Calculations on (0001)-oriented wurtzite Al<sub>0.67</sub>Sc<sub>0.33</sub>N between shorted (110)-oriented molybdenum electrodes (8 cation planes thick, ordered alloy with zigzag chains of the rarer cation, bcc Mo strained to fit the film, abrupt single-domain model, with 1/3 H added for each outermost cation at its top interface, polarized away from the top interface) with TASK on r²SCAN+rVV10 geometries (remark: the same calculation in HSE06 missed its lab check) yield an n-type Schottky barrier with polarisation pointing away from the interface of 1.44 eV, an electron barrier height for polarization directed toward the interface of 1.77 eV, a p-type Schottky barrier with polarisation pointing away from the interface of 2.51 eV and a hole injection barrier at the electrode to which the polarization points of 2.18 eV. With LDA on r²SCAN+rVV10 geometries, we obtain for a shorted parallel-plate capacitor made of (0001)-oriented WZ Zn<sub>0.67</sub>Mg<sub>0.33</sub>O and (111)-oriented, silicon-terminated NiSi<sub>2</sub> electrodes (film 8 cation layers thick, zigzag-chain ordering of the rarer cation, CaF2-type NiSi<sub>2</sub> coherently strained to the film, abrupt monodomain model) (remark: the same calculation in HSE06 missed its lab check; carriers spilled into the film in r2SCAN+rVV10, so barriers and fields reflect a pinned band edge, not the interface) an n-type Schottky barrier with polarisation pointing away from the interface of -0.34 eV, an electron barrier height for polarization directed toward the interface of -0.37 eV, a p-type Schottky barrier with polarisation pointing away from the interface of 2.01 eV and a hole injection barrier at the electrode to which the polarization points of 2.04 eV. With PBEsol in Quantum ESPRESSO on r²SCAN+rVV10 geometries, we obtain for a shorted FeCAP made of (001)-oriented Pca21 Hf<sub>0.5</sub>Zr<sub>0.5</sub>O<sub>2</sub> and (0001)-oriented, nitrogen-terminated WN electrodes (8-cation-plane slab with ordered cations, WN in the NiAs structure epitaxially strained to the slab, atomically abrupt contacts, no domain walls, zero of polarization at cubic fluorite) (remark: the same calculation in HSE06 missed its lab check; the electrode is strained by up to 7.2%; the relaxation didn't fully converge; an electrode reconstructed) an n-type Schottky barrier with polarisation pointing away from the interface of 0.95 eV, an electron barrier height for polarization directed toward the interface of 2.79 eV and a hole injection barrier at the electrode to which the polarization points of 1.30 eV. With LDA on r²SCAN+rVV10 geometries, we obtain for a shorted metal-ferroelectric-metal structure of Pca2_1 Hf<sub>0.5</sub>Zr<sub>0.5</sub>O<sub>2</sub>(001) with W(110) as top and bottom electrodes (8 cation planes thick, ordered alloy, bcc W strained to fit the film, single domain, polarization counted from cubic fluorite, with Sn in place of all the outermost cations at its top interface, polarized away from the top interface) (remark: the same calculation in HSE06 missed its lab check; an interface reacted) an n-type Schottky barrier with polarisation pointing away from the interface of 2.05 eV, an electron barrier height for polarization directed toward the interface of 1.76 eV, a p-type Schottky barrier with polarisation pointing away from the interface of 1.95 eV and a hole injection barrier at the electrode to which the polarization points of 2.24 eV. With PBEsol with a finer k-mesh on r²SCAN+rVV10 geometries, we obtain for a TiN(111)/t-ZrO<sub>2</sub>(100)/TiN(111) capacitor (P42/nmc film, N-terminated electrodes) under short-circuit boundary conditions (8-cation-plane film at the polar phase's lattice, pseudocubic indices, 4-fold axis in-plane ∥ the polar phase's long axis, rock-salt TiN strained to fit the film, abrupt single-domain) (remark: the same calculation in HSE06 missed its lab check; an electrode reconstructed) a mean electron SBH of the two contacts of 1.56 eV and a mean Schottky barrier for holes at the two interfaces of 2.47 eV. Calculations on a shorted FeCAP made of (001)-oriented Pca21 Hf<sub>0.5</sub>Zr<sub>0.5</sub>O<sub>2</sub> and (111)-oriented, titanium-terminated TiN electrodes (8 cation planes thick, ordered alloy, rock-salt TiN strained to fit the film, abrupt single-domain model, polarization counted from cubic fluorite, with V in place of all the outermost cations and 1/2 O added for each outermost cation at its top interface, polarized away from the top interface) with PBEsol on r²SCAN+rVV10 geometries (remark: the same calculation in HSE06 missed its lab check; some inner layers became distorted; sensitive to spin) yield an n-type Schottky barrier with polarisation pointing away from the interface of 1.90 eV, an electron barrier height for polarization directed toward the interface of 0.45 eV, a p-type Schottky barrier with polarisation pointing away from the interface of 2.15 eV and a hole injection barrier at the electrode to which the polarization points of 3.60 eV. Calculations on the Pt(001)/P4mm-BaTiO<sub>3</sub>(001)/Pt(001) junction in short circuit (thickness 17 cation planes, BaO ends, fcc Pt electrodes strained to the ferroelectric, ideal sharp monodomain model, complete Ca replacement of the top interface's outermost cations, P pointing away from the top interface) with HSE06 band edges on the r²SCAN+rVV10 line-up (remark: this method missed its lab check) yield an n-type Schottky barrier with polarisation pointing away from the interface of 1.30 eV, an electron barrier height for polarization directed toward the interface of 1.52 eV, a p-type Schottky barrier with polarisation pointing away from the interface of 2.04 eV and a hole injection barrier at the electrode to which the polarization points of 1.82 eV. Calculations on a shorted capacitor of polar (Pca21) Hf0.5Zr0.5O2 (111) between Rh(111) electrodes (6 cation planes thick, ordered alloy, fcc Rh strained to fit the film, abrupt single-domain model, polarization counted from cubic fluorite, with 1/2 F added for each outermost cation at its top interface, polarized toward the top interface) with RPBE on r²SCAN+rVV10 geometries (remark: the same calculation in HSE06 missed its lab check; rough, as the potential in the film isn't linear; the film became distorted at an interface) yield an n-type Schottky barrier with polarisation pointing away from the interface of 2.02 eV, an electron barrier height for polarization directed toward the interface of 2.26 eV, a p-type Schottky barrier with polarisation pointing away from the interface of 2.20 eV and a hole injection barrier at the electrode to which the polarization points of 1.96 eV. Calculations on a shorted metal-ferroelectric-metal structure of Pca2_1 HfO<sub>2</sub>(001) with W(110) as top and bottom electrodes (8 cation planes thick, bcc W strained to fit the film, abrupt single-domain model, polarization counted from cubic fluorite, with 1/2 N added for each outermost cation at its top interface, polarized toward the top interface) with PBEsol with a finer k-mesh on r²SCAN+rVV10 geometries (remark: the same calculation in HSE06 missed its lab check) yield an n-type Schottky barrier with polarisation pointing away from the interface of 1.55 eV, an electron barrier height for polarization directed toward the interface of 1.72 eV, a p-type Schottky barrier with polarisation pointing away from the interface of 2.85 eV and a hole injection barrier at the electrode to which the polarization points of 2.68 eV.